formula, space group, system, theory, remark, result
discandium trisulfide, #148, "neutral Sc self-interstitial, 30-atom cell, S-rich", DFT-HSE06, doubtful: it includes the strain energy of another functional's geometry, formation enthalpy 3.98 eV
Al₇P₂As₅, #119, "neutral Al-on-As antisite defect (site 2 of 3), 70-atom cell", PBEsol+SOC, -, net magnetic moment of the simulation cell (spin only) 2 Bohr magnetons; largest atomic spin magnetic moment 0.157 Bohr magnetons; largest magnitude of the atomic orbital moment μL 0.001 Bohr magnetons
BaGa₄O₇, #15, "O-site N (site 3 of 4), 1 in 14", DFT-r2SCAN, -, net magnetic moment of the simulation cell (spin only) 1 Bohr magnetons; largest atomic spin magnetic moment 0.687 Bohr magnetons
KZn4P3, R-3m, -, r2SCAN+D3(BJ)-ATM, -, computed widest band gap in the vicinity of the Fermi level 0.696 eV; computed gap between the highest occupied and lowest unoccupied levels 0.696 eV
Ca2AlF8, -, "(100) film, about 13 Å thick (on the ordered crystal's own axes)", optB88-vdW, -, average DOS within approximately ±0.2 eV of the Fermi level 1.011 states/eV per atom
NiAgCu2, R3m, "(11-20) surface, 3.9 Å film", HISS, -, computed Eg 0.00 eV
CsK₂AsO₄, #121, "(100) slab, 12.7 Å film", DFT-HSE06, -, E_vac − E_VBM 6.08 eV
InGa₃AlP₅, #44, "P-site As (site 3 of 5), 10% As", TM, -, computed widest band gap in the vicinity of the Fermi level 1.353 eV; computed gap between the highest occupied and lowest unoccupied levels 1.353 eV
HfFeNiSi₂, #119, "Si-site Sb, 1 in 10", SCAN, -, average DOS within approximately ±0.4 eV of the Fermi level 0.538 states/eV per atom
Pt2NiCu9, P-3m1, -, optB88-vdW, -, average DOS within approximately ±0.4 eV of the Fermi level 0.543 states/eV per atom
A15 Cr₃Rh, -, "Rh-site Ni, 1 in 8", r2SCAN+rVV10, -, average DOS within approximately ±0.4 eV of the Fermi level 1.324 states/eV per atom
RbInBiH, #160, "neutral H vacancy defect, 32-atom cell, from the pure elements", DFT (LDA), doubtful: it includes the strain energy of another functional's geometry, formation enthalpy 0.63 eV
L12 FePd₃, -, "Pd-site Re, 1 in 24", WC, doubtful, average DOS within approximately ±0.4 eV of the Fermi level 0.959 states/eV per atom; spin polarisation near the Fermi level -43.13 %; net magnetic moment of the simulation cell (spin only) 30.68 Bohr magnetons; largest atomic spin magnetic moment 3.234 Bohr magnetons
monoclinic indium orthovanadate, #12, "In-site Nb (site 2 of 2), 1 in 4", r2SCAN+D3(BJ)-ATM, -, net magnetic moment of the simulation cell (spin only) 2 Bohr magnetons; largest atomic spin magnetic moment 0.584 Bohr magnetons
ZB indium monophosphide, -, "In-site Mo, 1 in 16", B1WC, "doubtful: a missing or small moment may come from starting with too little spin, or none", net magnetic moment of the simulation cell (spin only) 1.005 Bohr magnetons; largest atomic spin magnetic moment 0.728 Bohr magnetons
AgCuIn₂S₄, #121, -, PET-OMat-S (machine-learned potential), -, shear modulus (VRH average) 19.16 GPa; E_Hill 51.88 GPa; second-order elastic constant C11 74.41 GPa; second-order elastic constant C12 54.29 GPa; second-order elastic constant C13 50.40 GPa; second-order elastic constant C33 72.94 GPa
LaZnAl, #12, -, DFT-r2SCAN, -, unit-cell edge length a 10.73 Å; b 4.664 Å; cell length c 7.680 Å; density ρ 5.550 g/cm³; mean nearest-neighbour distance 2.822 Å; β (conventional cell) 134.0 deg
MgCdZnHgS₄, #82, -, PET-OMAD-S (machine-learned potential), -, volume per atom 22.8 Å3/atom
Sc₂IrCrO₈, #65, "neutral O vacancy defect (next to 1 Cr and 2 Sc), 24-atom cell", HISS, -, net magnetic moment of the simulation cell (spin only) 8 Bohr magnetons; largest atomic spin magnetic moment 1.803 Bohr magnetons
Fe2Co2Ni3Au5, Cm, -, DFT-HSE06, doubtful: it includes the strain energy of another functional's geometry, mixing energy relative to FeCoNi₄ and FeCoAu₄ in the Amm2 structure 23.51 meV per atom
Y₃SnC, #166, -, DFT-HSE06, -, average DOS within approximately ±0.4 eV of the Fermi level 0.378 states/eV per atom
Sr₃PdSn₃Bi₂, -, "(101̄0) slab, about 14 Å thick (on the ordered crystal's own axes)", DFT-PBEsol, -, electron work function 3.02 eV
Hg₂OCl, #2, "Hg-site In (2-fold site), 1 in 16", DFT-HSE06, doubtful: it includes the strain energy of another functional's geometry, ΔE_sub -0.58 eV
RuInO4, P2/c, "(001) surface, 10.4 Å film", HSEsol, not the ground state; doubtful: it includes the strain energy of another functional's geometry, surface energy 1.49 J m-2
Ag₈Al, #139, -, PET-OMAD-S (machine-learned potential), -, formation energy -0.04 eV per atom
mu-Ta₇Ni₆, -, "(101̄1) slab, 4.2 Å film", DFT-PBEsol, -, average DOS within approximately ±0.2 eV of the Fermi level 1.032 states/eV per atom
Ni₅GeAs₂, #71, "(001) slab, 16.8 Å film", vdW-DF3-opt2, -, computed Eg 0.00 eV
Fr₂KFeF₆, #225, "K-site Ag, 1 in 4", MS1, -, net magnetic moment of the simulation cell (spin only) 20 Bohr magnetons; largest atomic spin magnetic moment 4.273 Bohr magnetons
Pd, Fm-3m, "Pt substituting for Pd, 1 in 27", DFT-r2SCAN, -, ΔE_sub -0.12 eV
InMnVF₆, #149, "(112̄0) slab, 8.2 Å film", r2SCAN+rVV10, doubtful: it includes the strain energy of another functional's geometry, surface energy 0.45 J m-2
VRh6Al, P4/mmm, "neutral H interstitial, 32-atom cell, from the pure elements", DFT-PBEsol, -, formation enthalpy -0.18 eV
Zr3Mn2Au, P4/mmm, -, HISS, -, average DOS within approximately ±0.4 eV of the Fermi level 0.403 states/eV per atom